the gas-phase dissociative ionization e⁻ + LaI3 → LaI2⁺ + I + 2 e⁻ was studied in PBE0-D3(BJ)//ωB97X-D3(BJ) (remark: not checked against measurements; includes a large, rough spin-orbit shift), where its thermochemical onset at 0 K equals 9.78 eV.
Within B2GP-PLYP-D3(BJ)//ωB97X-D3(BJ), the gas-phase dissociative electron attachment e⁻ + AgCl(C2H4) → AgCl⁻ + C2H4 (remark: not checked against measurements) is found to have a thermochemical onset at 0 K of -0.33 eV.
I⁻ production by DEA to gas-phase RuI(CO)2 with Ru(CO)2 as the neutral fragment was studied in PBE0-D3(BJ)//ωB97X-D3(BJ) (remark: not checked against measurements), where its thermochemical onset at 0 K equals -0.04 eV.
the reaction InF2(NH2)(g) + e⁻ → InF2⁻(g) + NH2(g) was studied in B2GP-PLYP-D3(BJ)//ωB97X-D3(BJ) (remark: not checked against measurements), where its thermochemical onset at 0 K equals -0.35 eV.
the gas-phase ion-pair process e⁻ + TaCl4(NH2) → TaCl4⁺ + NH2⁻ + e⁻ was studied in ωB97M-V//ωB97X-D3(BJ) (remark: not checked against measurements), where its thermochemical onset at 0 K equals 10.16 eV.
the gas-phase dissociative ionization e⁻ + WOF4(OMe2) → WF4(OMe2) + O⁺ + 2 e⁻ was studied in B2GP-PLYP-D3(BJ)//ωB97X-D3(BJ) (remark: not checked against measurements), where its thermochemical onset at 0 K equals 21.30 eV.
the gas-phase ion-pair formation e⁻ + SeH(vinyl) → Se(vinyl)⁺ (rearranged) + H⁻ + e⁻ was studied in CCSD(T)//ωB97X-D3(BJ) (remark: not checked against measurements; a ground state's spin is unsure), where its thermochemical onset at 0 K equals 10.84 eV.
Within r²SCAN-D4//ωB97X-D3(BJ), the gas-phase electron-impact dissociative ionization FeH(CO)2 + e⁻ → CO⁺ + FeH(CO) + 2e⁻ (remark: not checked against measurements; a ground state's spin is unsure) is found to have a thermochemical onset at 0 K of 14.79 eV.
the gas-phase dissociative ionization e⁻ + ZrEt4 → ZrEt3 + C2H5⁺ + 2 e⁻ was studied in ωB97M-V//ωB97X-D3(BJ) (remark: not checked against measurements), where its thermochemical onset at 0 K equals 10.99 eV.
Within ωB97M-V//ωB97X-D3(BJ), the gas-phase ion-pair formation e⁻ + GeCl2(thf) → GeCl(thf)⁺ + Cl⁻ + e⁻ (thf: tetrahydrofuran) (remark: not checked against measurements) is found to have a thermochemical onset at 0 K of 6.45 eV.
the gas-phase dissociative ionization e⁻ + SiF(OMe)2 → SiF(OMe) + OCH3⁺ (rearranged) + 2 e⁻ was studied in CCSD(T)//ωB97X-D3(BJ) (remark: not checked against measurements), where its thermochemical onset at 0 K equals 9.97 eV.
the reaction TaCl5(CO)(g) + e⁻ → TaCl5⁻(g) + CO⁺(g) + e⁻ was studied in B2GP-PLYP-D3(BJ)//ωB97X-D3(BJ) (remark: not checked against measurements), where its thermochemical onset at 0 K equals 12.01 eV.
the gas-phase dissociative electron attachment e⁻ + BH(NMe2)2 → B(NMe2)2⁻ + H was studied in PBE0-D3(BJ)//ωB97X-D3(BJ) (remark: not checked against measurements), where its thermochemical onset at 0 K equals 4.54 eV.
Within CCSD(T)//ωB97X-D3(BJ), O⁻ production by DEA to gas-phase WO2(OH) with WO(OH) as the neutral fragment (remark: not checked against measurements) is found to have a thermochemical onset at 0 K of 5.81 eV.
the gas-phase ion-pair dissociation e⁻ + SnH3(SH) → SnH2(SH)⁺ + H⁻ + e⁻ was studied in r²SCAN-D4//ωB97X-D3(BJ) (remark: not checked against measurements), where its thermochemical onset at 0 K equals 9.67 eV.
the gas-phase ion-pair formation e⁻ + AlCl3(NMe3) → AlCl3⁻ + NMe3⁺ + e⁻ was studied in PBE0-D3(BJ)//ωB97X-D3(BJ) (remark: not checked against measurements), where its thermochemical onset at 0 K equals 7.98 eV.